First-principles data

| formula | space group | method | remark | result |
|---|---|---|---|---|
| Gd₂Po₂O₇ | Fd-3m, cubic | HSE06 hybrid DFT | - | calculated electronic band gap 2.40 eV |
| Y₂ON | I4₁/amd, tetragonal | r2SCAN meta-GGA | - | K_0 166 GPa |
| B₂AsP(211) | I-42d, tetragonal | r2SCAN meta-GGA | may be polar | surface energy σ 1.86 J/m2 |
| Cu₃Hg₂Ga₃Ge₄Te₁₆ | P2, monoclinic | HSE06 hybrid DFT | - | calculated smallest valence-to-conduction band separation at the same k-point 0.73 eV; D_calc 6.04 g/cm^3; E_compound − E_competing phases 14 meV atom⁻¹ |